Calculated properties

Task: estimate the optB88-vdW//rev-vdW-DF2 result for the Cl-transfer step from adsorbed AlH2Cl to the W(110) surface, AlH2Cl* → AlH2* + Cl* (remark: this method puts whole depositions too far uphill).
Answer: reaction energy at infinite separation of the adsorbed species 0.06 eV

Task: estimate the rev-vdW-DF2 result for SiClOCH(CH3)2* → CH3CH(CH3)O* + SiCl* on TiSi2(021) (C49, Si-term., a < c < b) (remark: this method missed its lab check).
Answer: forward barrier E_a,fwd, referenced to the adsorbed reactant 0.39 eV

Task: estimate the PBEsol ΔSCF on r2SCAN+rVV10 geometries result for an N atom (bonded to 2 C and Zr; one of 2 alike) of intact adsorbed Zr(NMe2)4 on bare Si(100), with buckled dimers (p(2×2)) (coverage 0.85 per nm²) (remark: not checked against measurements).
Answer: N 1s core-level shift relative to N bonded to 2 C and Zr in gas-phase Zr(NMe2)4 0.14 eV

Task: estimate the transition-state theory on r2SCAN+rVV10 result for the reaction AlMe3 → C3H8Al* + H* (by C-H scission; AlMe3 = trimethylaluminium) at a full inhibitor layer of acetic acid (bound by AcOH → C2H3O2* + ½ H2; 7.6 per nm²), less one molecule per cell, on clean Ru(0001) (surface cell area 1.57 nm², p = 10 Pa) (remark: not checked against measurements; an unconfirmed saddle; assumes that the H is carried off; the inhibitors move aside, over an unknown barrier; with estimated vibrations).
Answer: lg(r_net / s⁻¹) per site, competing pathways excluded, T = 150 °C 4.3, lg(r_net / s⁻¹) per site, competing pathways excluded, T = 250 °C 3.6 and lg(r_net / s⁻¹) per site, competing pathways excluded, T = 350 °C 2.9

Q: What does r2SCAN ΔSCF on r2SCAN+rVV10 geometries give for a Cl atom (bonded to Nb) of intact adsorbed NbCl5 on clean Rh(111) (θ = 1.01 nm⁻²) (remark: not checked against measurements; at best metastable, as a reacted form is lower; a charge-transfer final state, so the main line may lie higher)?
A: The Cl 2p3/2 XPS chemical shift from Cl in the 2.27 Å Cl–Nb bond of gas-phase NbCl5 (work function of the adsorbate-free surface added) is -3.49 eV and the final-state (screening) part of the Cl 2p3/2 shift (relative to Cl bonded to Nb in gaseous NbCl5, 2.27 Å from its heavy neighbour, after adding the adsorbate-free surface's work function) is -1.96 eV.

Task: estimate the r2SCAN on r2SCAN+rVV10 geometries result for an O atom (bonded to H and C, and to Mo of the surface) of intact adsorbed HCOOH on clean Mo(110) (θ = 0.89 nm⁻²).
Answer: ground-state partial charge on O from Bader analysis -1.22 e, Bader charge of O with the core hole (hole charge included) -0.81 e and gain in QTAIM electron population of the adsorbate due to the core hole (exaggerates the charge transfer) 0.56

Q: What does HSE give for a substitutional Sb impurity at the Al site (Sb_Al) in corundum (Al2O3) (charge -3, spin 1/2, about C1 symmetry, nucleus: O with 3 Al at 1.77 to 1.92 Å and 1 Sb at 2.12 Å, 2.12 Å from the atom with the most spin) (remark: this charge is never the stable one)?
A: The principal component of A(¹⁷O) with the smallest absolute value is -15.2 MHz, the ¹⁷O principal hyperfine coupling constant (middle by magnitude) is -16.3 MHz, the ¹⁷O HFC principal value A_ii (greatest in magnitude) is -35.9 MHz and the core spin-polarisation contribution to A_iso(¹⁷O) is 4.37 MHz.

Q: What does CCSD(T)//ωB97X-D3(BJ) give for the gas-phase dissociative ionization e⁻ + AlF(NH2) → AlF⁺ + NH2 + 2 e⁻ (remark: not checked against measurements)?
A: The 0 K thermochemical limit for the reaction is 12.00 eV.

Q: What does BEEF-vdW on rescaled rev-vdW-DF2 geometries give for a layer of atomic F on the Ni/Si-terminated NiSi(111) surface (axes b < a < c, 10.4 F atoms/nm²) (remark: the same calculation in rev-vdW-DF2 missed its lab check on pure metals; metastable, as a structure with a displaced host atom lies lower)?
A: The mean adsorption energy per F atom (F taken from gaseous HF minus ½ H2, negative if exothermic) is -1.18 eV.

Q: What does r2SCAN+rVV10 give for the reaction [C5H7O2]* + Ru(tmm)(CO)3 → [C5H7O2]Ru(tmm)(CO)2* + CO (Ru(tmm)(CO)3 = tricarbonyl(trimethylenemethane)ruthenium) at a full inhibitor layer of acetylacetone (enol) (bound by Hacac + OH* → C5H7O2* + H2O; 2.8 per nm²), less one molecule per cell, on native copper oxide modeled as Cu2O(100) with 5.6 bridging OH nm⁻² (slab cell with a surface area of 1.43 nm²) (remark: not checked against measurements; an unconfirmed saddle)?
A: The transition-state energy relative to the separated reactants is 1.50 eV and the activation barrier from the adsorbed state is 2.14 eV.

Q: What does r2SCAN+rVV10 give for Cr(CO)6 over Ir(111) partly covered by a (2×2) O adlayer of one-quarter monolayer in fcc threefold hollows (undissociated, 0.98 molecules/nm²) (remark: not checked against measurements; at best metastable, as a reacted form is lower in r2SCAN+rVV10)?
A: The binding energy to the surface (negative if bound) is -0.78 eV.

Q: What does r2SCAN+rVV10 give for w-Al0.75Sc0.25N with 6.25% Si and 2.08% compensating vacancies on the cation sublattice ((0001) film, +3% biaxial strain, one Al32Sc12Si3N48 SQS, single-domain) (remark: not checked against measurements)?
A: The elastic tensor component C11 is 290 GPa, the elastic tensor component C12 is 117 GPa, the elastic tensor component C13 is 114 GPa, the elastic tensor component C33 is 159 GPa and the elastic tensor component C44 is 118 GPa.

Task: estimate the HSE result for interstitial H near the interface of pseudomorphic Al0.25Ga0.75N on GaN(0001) (5.0 Å into the Al0.25Ga0.75N from interface 1, the Ga face, (0001), of GaN against Al0.25Ga0.75N, bonded to 1 N at charge +1, bonded to 1 Al + 2 Ga at charge -1) (remark: one site in one model; this method missed its lab check).
Answer: Fermi contact coupling of 1H at the atom carrying the most spin, charge state 0 1182.4 MHz

Task: estimate the DFT-LDA result for polar orthorhombic (Pca21) HfO2 with Te on 12.5% of the cation sites (stress-free, one quasi-random Hf28Te4O64 cell) (remark: not checked against measurements).
Answer: lattice parameter a 5.234 angstrom, unit-cell edge b 5.012 angstrom and unit-cell parameter c 5.015 angstrom

Task: estimate the PBEsol on rescaled r2SCAN geometries result for H_i diffusion in PtAl2 (Fm-3m) (remark: not checked against measurements).
Answer: 3D migration energy barrier E_m without zero-point correction 0.30 eV

Task: estimate the GGA-PBEsol result for tetragonal P42/nmc ZrO2 with Ce substituting 12.5% of the cations (on a (111) polar-phase template at 0% epitaxial strain, in its own energetically favored orientation, one Zr28Ce4O64 quasirandom configuration) (remark: not checked against measurements).
Answer: mean high-frequency relative permittivity 5.90

Q: What does HISS give for O vacancy in the vicinity of the a-In2O3/a-HfO2 interface (layer: amorphous HfO2, distance from interface 1: 0.0 Å, bonded atoms: 3 Hf + 1 In) (remark: one site in one model; shallow levels aren't counted; a lower structure may be missing)?
A: The charge state stable throughout the band gap of amorphous In2O3 is 2 e.

Task: estimate the r²SCAN result for an O atom (neighbours Zn at 1.94 Å (which has 4 O), Ga at 1.95 Å (4 O), In at 2.13 Å (5 O), In at 2.44 Å (5 O); 2.93 Å from the defect) at an O vacancy (charge +1; the missing O was bonded to 1 In and 3 Zn; nearest metals In at 2.1 Å, Zn at 2.1 Å, Zn at 2.4 Å, Zn at 3.0 Å and Zn at 3.1 Å) in a-InGaZnO4 at a low density of 4.75 g/cm³ (remark: not checked against measurements; a learned potential made the glass; it may ionize in a larger cell; this form is never the stable one in HSE06).
Answer: ¹⁷O a_iso -75.8 MHz, ¹⁷O hyperfine coupling A_xx (smallest-magnitude principal value) -70.0 MHz, principal ¹⁷O hyperfine coupling constant of intermediate magnitude -70.4 MHz and largest-magnitude principal component of the oxygen-17 hyperfine interaction -87.1 MHz

Task: estimate the r2SCAN+rVV10//rev-vdW-DF2 result for the reaction C2H5* + O* → C2H4* + OH* on Pt(111) (remark: the same calculation in rev-vdW-DF2 missed its lab check).
Answer: activation energy E_a (reference: reactants adsorbed separately) 1.24 eV

Task: estimate the HSE result for a substitutional Y impurity at the Hf site (Y_Hf) in hafnon (HfSiO4) (remark: a lower state may be missing; a further charge may be stable; not checked against measurements).
Answer: most positive thermodynamically stable charge state 1 e and lowest stable charge state -1 e

Q: What does transition-state theory on r2SCAN+rVV10 give for butanethiol adsorbed on clean Ta(110) (slab cell with a surface area of 1.23 nm²)?
A: The Arrhenius activation energy E_a,des for desorption of the intact molecule, T = 250 °C is 2.00 eV, the log10(A_des / s⁻¹) for molecular desorption at 250 °C is 18.0, the log10[k_des,mol (s⁻¹)] at 150 °C is -5.8, the log10[k_des,mol (s⁻¹)] at 250 °C is -1.2, the log10[k_des,mol (s⁻¹)] at 350 °C is 1.8 and the log10[k_des,mol (s⁻¹)] at 450 °C is 4.0.

Q: What does CCSD(T)//PBE0-D3(BJ) give for the gas-phase reaction Zn(NH2)2 → Zn(NH2) + NH2 (remark: not checked against measurements)?
A: The bond-breaking enthalpy at 298 K is 367.4 kJ/mol.

Q: What does HSE give for aluminum interstitial embedded in the layer of an unsupported 2H-WSe2 monolayer (remark: the same atoms are lower as another defect; such sites, shapes and spins missed their lab check)?
A: The nearest-neighbor Al–Se distance in charge state +1 is 2.34 angstrom, the net atomic charge of Al from Bader analysis, charge state +1 is 2.07 e, the total magnetic moment (spin only) in charge state 0 is 1 Bohr magnetons, the nearest-neighbor Al–Se distance in charge state 0 is 2.34 angstrom, the net atomic charge of Al from Bader analysis, charge state 0 is 2.06 e and the total magnetic moment (spin only) in charge state -1 is 0.0 Bohr magnetons.

Q: What does PBEsol + Kubo-Greenwood give for P randomly substituted for Co in Co (P63/mmc) (3.1 per 100 host sites, ferromagnetic initial configuration, static lattice, directionally averaged) (remark: not checked against measurements)?
A: The residual electrical resistivity of the up-spin subband alone (initial moments taken as spin up) is 40 μΩ-cm and the single-spin-channel residual resistivity ρ_0 (spin antiparallel to the initial magnetisation) is 73 μΩ-cm.

Task: estimate the r2SCAN-D4//ωB97X-D3(BJ) result for the gas-phase dissociative electron attachment e⁻ + SnCl(OEt) → SnCl⁻ + OEt (remark: not checked against measurements; a structure keeps a stray imaginary mode).
Answer: 0 K thermochemical limit for the reaction 1.84 eV

Task: estimate the PBEsol ΔSCF on r2SCAN+rVV10 geometries result for a C atom (in CH3; bonded to 3 H, and to Ge of the surface) of reacted AlMe2Cl (split into CH3AlCl (on Ge) and CH3 (on Ge)) on bare Ge(100), with buckled dimers (p(2×2)) (coverage 0.78 per nm²) (remark: its lab check passed, but had no case like this; other products may be lower).
Answer: C 1s core-electron binding energy (CEBE) from the adsorbate-free substrate's vacuum level on a scale anchored to one measured line 288.43 eV

Task: estimate the PBEsol on HSE06 geometries result for an interstitial H atom adjacent to a substitutional B impurity at the Si site (H_i–B_Si) in β-Si3N4 (P63/m) (charge -1, spin 1/2, about C1 symmetry, nucleus: Si with 4 N at 1.73 to 1.76 Å, 2.57 Å from the atom with the most spin) (remark: this charge is never the stable one; the isotropic part lacks core polarization).
Answer: isotropic hyperfine interaction with the ²⁹Si nucleus -3.37 MHz and anisotropic ²⁹Si hyperfine constant b (A∥ = a + 2b) -0.48 MHz

Task: estimate the RPBE result for tetragonal SnP (remark: not checked against measurements).
Answer: combined area of the spin-up and spin-down Fermi surfaces 23.5 Å⁻², average carrier speed at the Fermi level 13.0 ×10⁵ m/s and density of states at the Fermi level 0.274 states/(eV atom)

Task: estimate the r²SCAN result for IrO2 (P42/mnm) (remark: not checked against measurements).
Answer: areal ballistic conductance for transport normal to the (001) plane 0.523 ×10¹⁵ S/m², areal ballistic conductance for transport normal to the (100) plane 0.687 ×10¹⁵ S/m², areal ballistic conductance for transport normal to the (110) plane 0.650 ×10¹⁵ S/m², areal ballistic conductance for transport normal to the (101) plane 0.579 ×10¹⁵ S/m², areal ballistic conductance for transport normal to the (111) plane 0.609 ×10¹⁵ S/m² and average Sharvin conductance per unit area over all plane orientations 0.628 ×10¹⁵ S/m²

Task: estimate the r²SCAN result for a substitutional Pd impurity at the Si site (Pd_Si) in alpha-quartz SiO2 (spin magnetic moments of 2 and 1 μB in charge states 0 and -1, respectively, metastable in charge state -1) (remark: the spin is unsure; a lower state was found; this method missed its lab check).
Answer: ε(0/−) − E_v 2.38 eV and E_c − ε(0/−) 4.23 eV

Q: What does LAK on r2SCAN geometries give for an O atom (bonded to 2 In and 2 Zn; 3.40 Å from the defect) at an O vacancy (charge 0; the missing O was bonded to 2 In and 3 Zn; nearest metals Zn at 1.7 Å, In at 2.0 Å, Zn at 2.2 Å, Zn at 2.6 Å and In at 2.6 Å) in amorphous In-Zn oxide (In:Zn = 1:1) (remark: such values missed their lab check; a learned potential made the glass)?
A: The ¹⁷O C_Q is -2.11 MHz.

Q: What does RPBE give for δ-Pd2Al3 (remark: not checked against measurements)?
A: The combined area of the spin-up and spin-down Fermi surfaces is 21.4 Å⁻², the average carrier speed at the Fermi level is 9.67 ×10⁵ m/s and the density of states at the Fermi level is 0.249 states/(eV atom).